transition state for gas-phase oxidative addition of CH3CH2I to RhH(CO)3 to give RhH(C2H5)I(CO)3, on the singlet potential energy surface; ωB97X-D3(BJ); bond-breaking C···I distance 2.57 angstrom; Mayer bond order for the C-I bond being cleaved 0.60; forming Rh–C bond length 2.64 angstrom; Mayer bond order of the forming Rh-C bond 0.32; forming Rh–I bond length 2.73 angstrom; Mayer bond order of the forming Rh-I bond 0.57